Calculated properties

The reaction O-H* + Ge(OEt)4 → O-Ge(OEt)3* + EtOH (first ligand exchange) on α-cristobalite SiO2(101) surface with 4.9 single silanol groups/nm² (1.63 nm² supercell) was studied in HSE06-D3(BJ)//r²SCAN+rVV10 (remark: r2SCAN+rVV10 missed its lab check on barriers), where its activation energy from the adsorbed state equals 0.99 eV and its relative energy of the TS (separated reactants = 0) equals -0.42 eV.